DFT results

## Mn$_2$PdAl$_3$ (space group #123)
r2SCAN meta-GGA results
shear modulus: 69.6 GPa
elastic modulus (E): 171 GPa
Poisson ratio: 0.23
mass density: 5.89 g/cm^3
bulk modulus under hydrostatic loading: 104 GPa
universal anisotropy index A^U: 1.8

## MnV$_2$O$_5$ (space group #63)
r²SCAN+U results
C44: 71.4 GPa
C55: 71.6 GPa
C66: 40.7 GPa

## KHgRuBr6 (space group P312)
r²SCAN+rVV10 results
ΔE to next VB (same spin): 0.06 eV

## FeSb$_2$F$_{12}$ (space group #2)
r²SCAN+U+rVV10 results
shear modulus: 14.9 GPa
elastic modulus (E): 37.8 GPa
Poisson ratio: 0.27
mass density: 4.48 g/cm^3
bulk modulus under hydrostatic loading: 26.5 GPa
universal anisotropy index A^U: 0.67

## Sc$_2$Se (space group #63)
r2SCAN meta-GGA results
ω$_p$: 2.45 eV
rms Fermi velocity ⟨v_F²⟩^(1/2): 2.67 ×10⁵ m/s
resistivity–mean free path product (ρλ): 23.6 ×10⁻¹⁶ Ω m²
plasma frequency along the direction where it is lowest: 1.63 eV
maximum plasma energy ħω_p: 3.10 eV
electrical resistivity times electron mean free path (ρ·λ) for transport along the best axis: 16.0 ×10⁻¹⁶ Ω m²

## K6Si2O7 (space group P21/c)
r2SCAN meta-GGA results
average net Bader charge per K atom: 0.84 e
average net Bader charge per Si atom: 3.28 e
average net Bader charge per O atom: -1.66 e

## ErCu(TeO3)2Br (space group P21/c, No. 14)
HSE06 hybrid DFT results
remark: 4f levels left out
calculated minimum direct band gap: 3.48 eV

## Tm2GeAt2 (space group P-3m1)
r²SCAN+rVV10 results
shortest Tm–Ge distance: 2.84 Å
shortest Tm–At distance: 3.20 Å

## Na$_3$In(PO$_4$)$_2$ (space group #12)
r2SCAN meta-GGA results
energy above the ground-state hull: 0.0 meV atom⁻¹
cohesive energy (E$_{coh}$): 4.89 eV per atom
mass density: 3.74 g/cm^3

## LiAu$_4$Al (space group #12)
HSE06 hybrid DFT results
calculated VBM–CBM gap: 0.00 eV

## C14 NdOs$_2$
r2SCAN meta-GGA results
energy width ΔE of the hyperbolic window: 0.00 eV
average interband contribution to Im(ε) in the 800–2500 nm range: 53

## Rb$_2$WClF$_6$ (space group #1)
r²SCAN+U results
magnetic moment at the W site: 0.44 μB